Simulation summary

When orthorhombic Al2BiSbO8 (Immm) is calculated with r²SCAN, the lattice constant a is 6.183 Å, the lattice constant b is 6.374 Å, the lattice constant c is 6.492 Å, the density is 6.656 g/cm³ and the mean distance to the nearest neighbour is 1.937 Å.
When rhombohedral Hg4Se3Te (R3m) is calculated with r²SCAN, the lattice constant a is 4.443 Å, the lattice constant c is 43.52 Å, the density is 7.813 g/cm³, the mean distance to the nearest neighbour is 2.693 Å, the shortest distance from Te to its first shell of neighbours is 2.794 Å and the longest distance from Te to its first shell of neighbours is 2.836 Å.
When Ca3CoC4 (C2/m) (+0.5% biaxial strain in the (100) plane) is calculated with r²SCAN, the lattice constant a is 15.13 Å, the lattice constant b is 3.606 Å, the lattice constant c is 4.635 Å, the density is 3.073 g/cm³, the mean distance to the nearest neighbour is 1.835 Å and the shortest distance from Co to its first shell of neighbours is 1.801 Å.
When orthorhombic CsInBr3 (Imm2) is calculated with r²SCAN, the lattice constant a is 9.328 Å, the lattice constant b is 14.79 Å, the lattice constant c is 6.521 Å, the density is 3.599 g/cm³, the mean distance to the nearest neighbour is 2.802 Å and the mean distance from Cs to its 8 nearest neighbours is 3.784 Å.
We ran r²SCAN on monoclinic K4H2ClBr (P2/m) (at 6 GPa) and found that its lattice constant a is 6.896 Å, its lattice constant b is 3.985 Å, its lattice constant c is 6.872 Å, its density is 2.555 g/cm³, its mean distance to the nearest neighbour is 2.722 Å and its shortest distance from K to its first shell of neighbours is 2.622 Å.
We ran r²SCAN on rhombohedral FeSi (R-3m) and found that its lattice constant a is 3.858 Å, its lattice constant c is 4.727 Å, its density is 6.863 g/cm³, its mean distance to the nearest neighbour is 2.362 Å and its mean distance from Si to its 8 nearest neighbours is 2.363 Å. In experiments on FeSi (cubic, P213), the density is 6.1 g/cm³ (298 K).
When trigonal Hg4SiGe3Te4 (P3m1) (-0.75% equibiaxial strain in (0001)) is calculated with r²SCAN, the lattice constant a is 8.317 Å, the lattice constant c is 5.656 Å, the density is 7.639 g/cm³, the mean distance to the nearest neighbour is 2.817 Å, the shortest distance from Te to its first shell of neighbours is 2.718 Å and the longest distance from Te to its first shell of neighbours is 2.857 Å.
When trigonal Ni2Ga2Al (P-3m1) (+1% equibiaxial strain in (0001)) is calculated with r²SCAN, the lattice constant a is 4.054 Å, the lattice constant c is 4.818 Å, the density is 6.871 g/cm³, the mean distance to the nearest neighbour is 2.408 Å, the shortest distance from Ga to its first shell of neighbours is 2.401 Å and the longest distance from Ga to its first shell of neighbours is 2.905 Å.